First-principles data

When the Se_Si defect coordinated to 1 Co and 4 Si at site 4 in plane 2 of Si/a-Co<sub>0.50</sub>Si<sub>0.50</sub> junction sample 2 is calculated with r2SCAN (VASP, relaxed), the energy change on segregation from the bulk is -1.53 eV, the change in electron Schottky barrier height is -0.542 eV and the volume expansion caused by the dopant is 8.51 Å³.
We ran r2SCAN (our DFT code, unrelaxed) on the In_Si defect coordinated to 1 Ti and 4 Si at site 4 in plane 2 of Si/a-Ti<sub>0.50</sub>Si<sub>0.50</sub> junction sample 19 and found that its energy change on segregation from the bulk is -0.94 eV and its change in electron Schottky barrier height is 0.316 eV.
We ran PET-MAD (a learned potential, unrelaxed) on the B dopant occupying Si site 1 in layer 3 of an amorphous Ti<sub>0.62</sub>(Si,Ge)0.38 contact to Si<sub>0.5</sub>Ge<sub>0.5</sub> (2 Ge and 2 Si nearest neighbors, sample 1) and found that its energy change on segregation from the bulk is 0.0718 eV.
We ran r2SCAN (VASP, relaxed) on the As_Si defect coordinated to 4 Ti and 2 Si at site 3 in plane 1 of Si/a-Ti<sub>0.50</sub>Si<sub>0.50</sub> junction sample 7 and found that its energy change on segregation from the bulk is -1.19 eV, its change in electron Schottky barrier height is -0.0443 eV and its volume expansion caused by the dopant is 3.12 Å³.
We ran HSE06 with spin–orbit coupling on In for Ge in plane 1 (site 3, with 2 Ti, 1 Ge and 2 Si as neighbours) at a contact of amorphous Ti0.33(Si,Ge)0.67 on Si0.5Ge0.5, sample 3 and found that its energy change on segregation from the bulk is -1.29 eV and its change in electron Schottky barrier height is 0.316 eV.
When the In-on-Si defect in atomic layer 4 (site 4, next to 4 Si atoms) of the Si/amorphous Pt<sub>0.50</sub>Si<sub>0.50</sub> junction, sample 1 is calculated with r2SCAN (VASP, relaxed, spin orbit: False), the energy change on segregation from the bulk is -0.069 eV, the change in electron Schottky barrier height is 0.284 eV and the volume expansion caused by the dopant is 6.15 Å³.
We ran PET-MAD (a learned potential, unrelaxed) on an amorphous Ti<sub>0.50</sub>Si<sub>0.50</sub> contact on Si (sample 4) with B at void site 2 of the film, next to 1 Ti and 2 Si atoms and found that its energy change on segregation from the bulk is 1.09 eV.
We ran PET-MAD (a learned potential, unrelaxed) on the B-on-Si defect in atomic layer 4 (site 1, next to 4 Si atoms) of the Si/amorphous Co<sub>0.50</sub>Si<sub>0.50</sub> junction, sample 4 and found that its energy change on segregation from the bulk is -0.0568 eV.
We ran r2SCAN (VASP, relaxed) on wide sample 1 of the Si/amorphous Ti<sub>0.50</sub>Si<sub>0.50</sub> interface with Se in place of Si at site 1 of layer 2 (surrounded by 1 Ti and 4 Si) and found that its energy change on segregation from the bulk is -1.25 eV, its change in electron Schottky barrier height is 0.00755 eV and its volume expansion caused by the dopant is 2.93 Å³.
We ran PET-MAD (a learned potential, unrelaxed) on S_Si in layer 2 of the a-Ti<sub>0.50</sub>(Si,Ge)0.50/Si<sub>0.5</sub>Ge<sub>0.5</sub> contact (wide sample 1, site 6, coordination: 1 Ti, 3 Ge, 1 Si) and found that its energy change on segregation from the bulk is -1.07 eV.
We ran PET-MAD (a learned potential, unrelaxed) on the Sb_Si defect coordinated to 2 Ti and 3 Si at site 3 in plane 2 of Si/a-Ti<sub>0.50</sub>Si<sub>0.50</sub> junction sample 23 and found that its energy change on segregation from the bulk is -0.203 eV.
When Al substituting for Ge in plane 1 (site 3, 1 Ge and 3 Si neighbors) at the a-Ti<sub>0.50</sub>(Si,Ge)0.50/Si<sub>0.5</sub>Ge<sub>0.5</sub> interface, sample 11 is calculated with r2SCAN (VASP, relaxed), the energy change on segregation from the bulk is -0.493 eV, the change in electron Schottky barrier height is 0.589 eV and the volume expansion caused by the dopant is 0.772 Å³.
We ran PET-MAD (a learned potential, unrelaxed) on As for Si in plane 1 (site 1, with 1 Mo and 4 Si as neighbours) at a contact of amorphous Mo0.33Si0.67 on Si, sample 1 and found that its energy change on segregation from the bulk is 0.171 eV.
We ran PET-MAD (a learned potential, unrelaxed) on the Ga_Ge defect coordinated to 1 Ti and 4 Ge at site 1 in plane 1 of Ge/a-Ti<sub>0.50</sub>Ge<sub>0.50</sub> junction sample 1 and found that its energy change on segregation from the bulk is 0.131 eV.
When C for Si in plane 1 (site 3, with 4 Ti and 3 Si as neighbours) at a contact of amorphous Ti0.50Si0.50 on Si, sample 17 is calculated with PET-MAD (a learned potential, unrelaxed), the energy change on segregation from the bulk is -0.081 eV.
When the Al-on-Si defect in atomic layer 3 (site 1, next to 4 Si atoms) of the Si/amorphous Ti<sub>0.50</sub>Si<sub>0.50</sub> junction, sample 14 is calculated with HSE06 (VASP, unrelaxed), the energy change on segregation from the bulk is -1.49 eV and the change in electron Schottky barrier height is 0.432 eV.
When C_Ge at the a-Ti<sub>0.50</sub>(Si,Ge)0.50/Si<sub>0.5</sub>Ge<sub>0.5</sub> contact (plane 2, site 5, 3 Ge + 1 Si neighbours, wide sample 9) is calculated with r2SCAN (our DFT code, unrelaxed), the energy change on segregation from the bulk is 0.239 eV and the change in electron Schottky barrier height is 0.0164 eV.
When substitutional gallium on silicon site 1 of the film, surrounded by 2 Ge and 2 Si atoms, in sample 11 of an amorphous Ti<sub>0.50</sub>(Si,Ge)0.50 contact to Si<sub>0.5</sub>Ge<sub>0.5</sub> is calculated with r2SCAN (our DFT code, on VASP's structure, k points: 4), the energy change on segregation from the bulk is -0.536 eV and the change in electron Schottky barrier height is 0.0963 eV.
We ran r2SCAN (VASP, relaxed) on the Ga-on-Si defect in atomic layer 2 (site 3, next to 4 Si atoms) of the Si/amorphous Ti<sub>0.50</sub>Si<sub>0.50</sub> junction, sample 22 and found that its energy change on segregation from the bulk is -0.529 eV, its change in electron Schottky barrier height is 0.401 eV and its volume expansion caused by the dopant is 1.84 Å³.
When the Se dopant occupying Si site 1 in layer 3 of an amorphous Ti<sub>0.33</sub>(Si,Ge)0.67 contact to Si<sub>0.5</sub>Ge<sub>0.5</sub> (1 Ge and 3 Si nearest neighbors, sample 3) is calculated with r2SCAN (VASP, relaxed), the energy change on segregation from the bulk is -0.409 eV, the change in electron Schottky barrier height is -0.574 eV and the volume expansion caused by the dopant is 0.499 Å³.
We ran r2SCAN (VASP, relaxed) on the S_Ge defect coordinated to 1 Ti and 4 Ge at site 3 in plane 2 of Ge/a-Ti<sub>0.50</sub>Ge<sub>0.50</sub> junction sample 2 and found that its energy change on segregation from the bulk is -1.82 eV, its change in electron Schottky barrier height is -0.254 eV and its volume expansion caused by the dopant is 3.52 Å³.
When the Se-on-Ge defect in atomic layer 4 (site 1, next to 4 Ge atoms) of the Ge/amorphous Ti<sub>0.50</sub>Ge<sub>0.50</sub> junction, sample 1 is calculated with r2SCAN (VASP, relaxed), the energy change on segregation from the bulk is -0.241 eV, the change in electron Schottky barrier height is -0.807 eV and the volume expansion caused by the dopant is 8.20 Å³.
When the P_Si defect coordinated to 1 Zr and 4 Si at site 2 in plane 2 of Si/a-Zr<sub>0.50</sub>Si<sub>0.50</sub> junction sample 2 is calculated with HSE06 with spin–orbit coupling, the energy change on segregation from the bulk is -0.695 eV and the change in electron Schottky barrier height is -0.150 eV.
When arsenic incorporated on the silicon site surrounded by 2 Ti, 2 Ge and 1 Si (plane 1, site 2) in sample 16 of Si<sub>0.5</sub>Ge<sub>0.5</sub> contacted with amorphous Ti<sub>0.50</sub>(Si,Ge)0.50 is calculated with PET-MAD (a learned potential, unrelaxed), the energy change on segregation from the bulk is -0.551 eV.